TiRu₃Al₅ (space group No. 44), P = 7.5 GPa by TASK => D(E) averaged from about 0.2 eV below to about 0.2 eV above EF 0.356 states/eV per atom
Sc₅AsTe₄ (space group No. 71) by r²SCAN+SOC => D(E) averaged from about 0.2 eV below to about 0.2 eV above EF 0.708 states/eV per atom
MgNi₂B₂ (space group No. 139) by HSE06 hybrid DFT => formation energy per atom -0.19 eV atom⁻¹
ordered Ge₀.₅Sn₀.₅Te₀.₂₅S₀.₂₅Se₀.₅ (space group No. 8), P = 2 GPa by HSE06 hybrid DFT => calculated band-gap energy 0.56 eV
MgZnGe (space group P63/mmc) by DFT (PBEsol) => D(E) averaged from about 0.2 eV below to about 0.2 eV above EF 0.247 states/eV per atom
RbTaP₂O₈ (space group No. 12), uniaxial [001] strain of +1.5%, laterally clamped by EV93 (remark: doubtful) => orientationally averaged effective hole mass (harmonic average) 3.906 mₑ
Ru₅Pt₄ (space group No. 139), uniaxial [110] strain of +2% by HSE06 hybrid DFT => V/N 14.1 Å³/atom
TaPt₆Sn (space group No. 123) by LAK => D(E) averaged from about 0.2 eV below to about 0.2 eV above EF 0.448 states/eV per atom
C8H4N2Se2 (space group P21/c), at 1.5 GPa by rVV10 => lowest ω_opt(Γ) (< 0 if imaginary) 40.02 cm⁻¹
Be2SnGePAs3 (space group P1) by r2SCAN meta-GGA => V/N 20.4 Å³/atom
HfMn₂Sb₂ (space group No. 139) by rSCAN => D(E) averaged from about 0.2 eV below to about 0.2 eV above EF 0.541 states/eV per atom, spin polarization near the Fermi level -14.16 %, maximum spin magnetic moment on a single atom 3.567 μ_B
Ag₃AsO₃ (space group No. 161), under biaxial strain of +0.75% in the (0001) plane by r2SCAN meta-GGA => out-of-plane strain ε⊥ for the (0001) orientation -0.846 %
TiAl3Cu12 (space group Fmm2) by PET-OMAD-S (machine-learned potential) => V/N 12.1 Å³/atom
Pu₂SOH₂ (space group No. 115) by DFT (PBEsol) => formation energy per atom -1.49 eV atom⁻¹
TaMoN2 (space group P-3m1) by DFT (PBEsol) => V/N 10.2 Å³/atom
NdIr₂Cd (space group No. 51) by HSE06 hybrid DFT (remark: 4f levels left out) => calculated band-gap energy 0.00 eV